rhombohedral La6RuIr2Au [R3, rhombohedral] | r2SCAN | (ρλ)_max (worst transport axis) 33.5 ×10⁻¹⁶ Ω m²
tetragonal CaAu6Ga [P4/mmm, tetragonal] | r2SCAN | (ρλ)_max (worst transport axis) 23.1 ×10⁻¹⁶ Ω m²